{"formula": "one Na atom on free-standing pristine graphene, at 4% biaxial tension", "case": "where it lands", "xc": "r²SCAN+rVV10", "remark": "the spin state depends on the k-mesh", "local magnetic moment on the Na atom from Hirshfeld partitioning [μ_B]": 0.00, "total magnetisation [μ_B]": 0.0}